According to SevenNet-l3i5 (machine-learned potential), FeCoPd₃ in R3m has a GH of 69.76 GPa, a polycrystalline Young's modulus (Hill) of 183.1 GPa, a single-crystal elastic constant C11 of 290.2 GPa, a single-crystal elastic constant C12 of 116.0 GPa, a single-crystal elastic constant C13 of 82.04 GPa and a single-crystal elastic constant C33 of 322.6 GPa.